With DFT (PBEsol), we obtain for a random distribution of F on the C sublattice of tantalum carbide (TaC) in Fm-3m (concentration 24% on the carbon sublattice, 12.0 per 100 sites overall) (remark: the lattice partly rebuilt itself on relaxing) a ρ of 13.9 g/cm^3 and a volume change relative to the perfect crystal with the same number of lattice sites (uncertainty at least 0.5 percentage points) of 5.7 %. Calculations on P21/c ZrO2 with 12.5% of the cations replaced by Sc, charge-balanced by O vacancies at 3.12% site concentration (polar-phase (001) in-plane lattice, ε∥ = +2%, this phase in its lowest-energy epitaxial orientation, single quasirandom Zr28Sc4O62 supercell) with r²SCAN+rVV10 yield a mass density of 5.512 g/cm^3 and an effective polar phonon frequency of 350 cm⁻¹. With rev-vdW-DF2, we obtain for solid Mn(tmeda)(C4H14NSi2)2 (C4H14NSi2 has SMILES C[SiH](C)[N-][SiH](C)C) (P21/c molecular crystal with 4 formula units in the primitive unit cell) a ρ of 1.168 g/cm^3 and a length of the unique-axis lattice vector of 15.324 Å. With r²SCAN+rVV10, we obtain for wurtzite ZnS with Cd on 8.33% of the cation sites (stress-free, one quasi-random Zn44Cd4S48 cell) a mass density of 4.252 g/cm^3, an effective polar phonon frequency perpendicular to the c axis of 276 cm⁻¹ and an effective polar phonon frequency along c of 272 cm⁻¹. Calculations on a random distribution of S on the Al sublattice of aluminum (Al) in Fm-3m (c = 2.9/100 per lattice site) with DFT (PBEsol) (remark: many defects may have changed form on relaxing) yield a ρ of 2.76 g/cm^3 and a volume change relative to the perfect crystal with the same number of lattice sites (uncertainty at least 0.5 percentage points) of 0.9 %. With DFT (PBEsol), we obtain for randomly placed Ti atoms on Al sites in NiAl in Pm-3m (6.1 per 100 lattice sites, or 12% of the Al sites) a ρ of 6.16 g/cm^3 and a volume change relative to the perfect crystal with the same number of lattice sites (uncertainty at least 0.5 percentage points) of 1.9 %. With r²SCAN+rVV10, we obtain for monoclinic (P21/c) ZrO2 with Sr on 6.25% of the cation sites and W on 6.25% of the cation sites (stress-free, one quasi-random Zr28Sr2W2O64 cell) a mass density of 6.049 g/cm^3 and an effective polar phonon frequency of 329 cm⁻¹. With rev-vdW-DF2, we obtain for solid La(thd)3(C7H10N2) (C7H10N2 has SMILES CN(C)c1ccncc1) (molecular crystal, P21, Z = 2 (primitive cell), model packing from the Sm analogue, not an observed structure) a ρ of 1.290 g/cm^3 and a length of the unique-axis lattice vector of 18.750 Å.